Compound & Symmetry & Case & Theory & Remark & Result \\
\hline
(103) symmetric tilt boundary about the [010] axis in β-phase Sn & - & - & r²SCAN & not checked against measurements; r2SCAN puts another bulk phase lower; the cut leaves faces that lie above the crystal's plain ones; may depend on the cell's size & work of separation 0.72 J/m² \\
Cu & Fm$\bar{3}$m, #225 & self-supporting film (orientation (110), thickness 0.76 nm), 6 layers of atoms, upper face decorated with ordered hydrogen adatoms (5.5 nm⁻²), J ∥ [001], T = 300 K & PBEsol on rescaled r²SCAN geometries & not checked against measurements & ballistic conductance per width 7.28 G₀/nm; ballistic conductance per cross-sectional area 0.746 ×10¹⁵ S/m²; ratio to the bulk's ballistic conductance per area 0.667; ratio to the bulk's conductivity (at the same constant relaxation time) 0.584; ratio to the clean film's ballistic conductance (along the same crystal direction) 0.704 \\
W & Im$\bar{3}$m, #229 & boron displaced off-center from the tungsten lattice site & RPBE + defect scattering theory & spin-orbit coupling would change it & residual resistivity in the dilute limit 10.0 μΩ cm per at.% \\
perovskite-type CaGeO$_3$ & - & space group 62 (Pnma), zero-stress equilibrium geometry & r²SCAN+rVV10 & not checked against measurements & mean bond length of Ca 2.450 Å; shortest bond of Ca 2.315 Å; effective coordination number of Ca 8.2; largest displacement of Ca from its ideal site 0.19 Å; mean bond length of Ge 1.899 Å; shortest bond of Ge 1.896 Å \\
wurtzite GaN co-doped with Be (4.17% of cation sites) and Sn (4.17% of cation sites) & - & zero stress, one Ga$_{44}$Be$_2$Sn$_2$N$_{48}$ special quasirandom structure (SQS) & HSE06 & the same calculation in r2SCAN+rVV10 missed its lab check & optical permittivity perpendicular to c 5.14; optical permittivity along c 5.29 \\
surface dissociation step SiHF* + * → SiF* + H* on Ni/Si-terminated NiSi(111) & - & - & rev-vdW-DF2 & this method missed its lab check; the surface itself rearranges & activation barrier from the adsorbed reactant 0.40 eV \\
the reaction CH3C(CH)CHC(CH3)CH2O* → CH3C(C)CHC(CH3)CH2O* + H* on Ru(0001) & - & - & harmonic transition-state theory on r²SCAN+rVV10//rev-vdW-DF2 & the same calculation in rev-vdW-DF2 missed its lab check on barriers & log10 of the forward rate constant in s⁻¹ (200 °C) 11.7; log10 of the forward rate constant in s⁻¹ (300 °C) 12.0; log10 of the forward rate constant in s⁻¹ (400 °C) 12.2; log10 of the backward rate constant in s⁻¹ (300 °C, per site at unit coverages) 7.4 \\
alpha-Al2O3 & R-3c & Rh on Al's site, in its lowest form at each charge & HSE06 & the supercell may bias an open shell's anisotropy; not checked against measurements & slope of the formation energy with tensile biaxial strain in the (001) plane (charge +1, Fermi level at the valence band top) -52 meV/%; slope of the formation energy with tensile strain under uniaxial stress along [100] (charge +1, Fermi level at the valence band top) -18 meV/% \\